First-principles data

With DFT (r2SCAN), we obtain for Y₂Zn₆Ga (P3̄m1) a density of states within about 0.2 eV of the Fermi energy of 0.529 states/eV per atom.
With GW (G₀W₀@PBEsol), we obtain for cubic TiAl₃ a computed band-gap energy of 0.00 eV. Experiment gives TiAl3 (phase not stated) a band gap of 0 eV (metallic, no gap).
With r²SCAN0, we obtain for AlSCl (P3m1) a computed band-gap energy of 6.04 eV.
With DFT (PBEsol), we obtain for CsNaHgF6 (P312) (remark: without LO-TO splitting) an ω_max(Γ) of 441 cm⁻¹.
Calculations on Cd3S2Se (P31m) with r²SCAN0 yield a computed band-gap energy of 2.86 eV.
With DFT (PBEsol), we obtain for Cd₂GeSiAs₄ (I4̄) (pressure: 3 GPa) a computed lowest direct band-gap energy E_dir of 0.401 eV.
With DFT (PBEsol), we obtain for RhLiCu₄ (F4̄3m) a volume per atom of 12.3 Å³ per atom.
With DFT (PBEsol), we obtain for ordered AlP₀.₈As₀.₂ (I4̄m2) a B0 of 84 GPa.